[DFT-LDA] CsNaPb₂I₆ [P4/mmm]: electron band mass = 0.15 m0
[DFT (PBEsol)] TaNbS₅ [I4mm], at a pressure of 2 GPa: relative volume change = -3.627 %